DFT results

Compound & Space group & Theory & Remark & Spin-spiral wavenumber q (generalised Bloch theorem) [° per nm] \\
\hline
rhombohedral Mg2InRuO6 & #146 & LDA+U & - & 247 \\
CuFeO(OH)2F & P1 & LDA+U & - & 332 \\
monoclinic Zn4CoMnGe3Te9 & #8 & LDA+U & - & 358 \\
MnInF3 & P213 & LDA+U & - & 172 \\
hexagonal Fe6In7GaO21 & #176 & LDA+U & - & 272 \\
hexagonal GdFe3Si2 & #191 & DFT (LDA) & - & 0 \\
orthorhombic LiCa2Mn2P3 & #63 & LDA+U & - & 225 \\
orthorhombic LiMnSBr & #31 & LDA+U & - & 328 \\
rhombohedral Cd3IrO6 & #146 & LDA+U & - & 231 \\
orthorhombic Li3Mg2Ni2RuO8 & #35 & LDA+U & with a gain too small to trust & 356 \\
MnFeF5 & C2/c & LDA+U & - & 297 \\
rhombohedral FeNi4GeTe2 & #160 & DFT (LDA) & - & 305 \\